Computed values

r2SCAN run on SiC (carborundum) (P63mc), Cr substituting for Si at the 90° Si-core basal Shockley partial, 4H polytype, Burgers vector 1/3⟨1-100⟩, line along ⟨11-20⟩, glide plane (0001), core structure: glide set, with the single-period reconstruction, one defect per 12.3 Å of line (remark: not checked against measurements) finished: charge transition level ε(+1/0) at the dislocation core, relative to the bulk VBM = 0.87 eV, charge transition level ε(0/-1) at the dislocation core, relative to the bulk VBM = 1.53 eV, bulk defect level (0/-1) above Ev = 2.19 eV
r2SCAN run on ZnSe (zinc monoselenide) (F-43m), V_Zn at the Se core of the 30° Shockley partial dislocation, b = (1/6)⟨112⟩, line along ⟨110⟩, gliding on (111), most stable core structure found, 16.0 Å of dislocation line per defect (remark: not checked against measurements) finished: charge transition level ε(0/-2) at the dislocation core, relative to the bulk VBM = 1.36 eV, bulk defect level (0/-1) above Ev = 0.16 eV, bulk defect level (-1/-2) above Ev = 0.46 eV
HSE06 on r2SCAN geometries run on AlN (aluminium nitride) (P63mc), Fe_Al at the perfect basal screw dislocation, Burgers vector 1/3⟨11-20⟩, line along ⟨11-20⟩, core structure: shuffle set, in the middle of a six-membered ring, one defect per 12.4 Å of line (remark: not checked against measurements) finished: bulk defect level (0/-1) above Ev = 3.36 eV
HSE06 on r2SCAN geometries run on Si (Fd-3m), interstitial Hf at the Frank partial of interstitial type, Burgers vector 1/3⟨111⟩, line along ⟨110⟩, fault plane (111), core structure: 5/7 ring, with every atom fourfold, one defect per 15.4 Å of line (remark: not checked against measurements) finished: bulk defect level (0/-1) above Ev = 1.10 eV
HSE06 on r2SCAN geometries run on GaAs (gallium monoarsenide) (F-43m), Si substituting for As at the Ga-core vacancy-type Frank partial dislocation, Burgers vector b = 1/3⟨111⟩, dislocation line ∥ ⟨110⟩, stacking fault plane (111), most stable core found, defect spacing along the line 16.0 Å (remark: not checked against measurements; includes the potential of a charged line, which depends on the cell) finished: charge transition level ε(+1/0) at the dislocation core, relative to the bulk VBM = 0.16 eV, charge transition level ε(0/-1) at the dislocation core, relative to the bulk VBM = 0.25 eV
r2SCAN run on GaN (gallium mononitride) (P63mc), N_i at a pure-edge threading dislocation with b = 1/3⟨11-20⟩, Burgers vector 1/3⟨11-20⟩, line along [0001], glide plane (1-100), core structure: 5/7 ring, one defect per 10.4 Å of line (remark: not checked against measurements) finished: charge transition level ε(+1/0) at the dislocation core, relative to the bulk VBM = 1.49 eV